Calculated properties

1. α-Al2O3 (space group R-3c), Ge on Al's site next to N on O's site, charge +1, spin 1/2, about C1 symmetry, nucleus: Al with 5 O at 1.82 to 2.01 Å and 1 N at 2.10 Å, 2.1 Å from the atom with the most spin: PBEsol on HSE06 geometries e²qQ/h of ²⁷Al 3.21 MHz, atomic spin population (Voronoi partitioning) 0.013 electrons
2. wurtzite AlN (space group P63mc), C on N's site next to Y on Al's site, charge 0, spin 1/2, about C3v symmetry, nucleus: Al with 4 N at 1.90 to 1.92 Å, 2.73 Å from the atom with the most spin: DD-PBE0 on HSE06 geometries e²qQ/h of ²⁷Al 2.96 MHz, atomic spin population (Voronoi partitioning) 0.006 electrons